First-principles data

HSE run on FeNbSb half-Heusler finished: calculated min. direct gap = 2.13 eV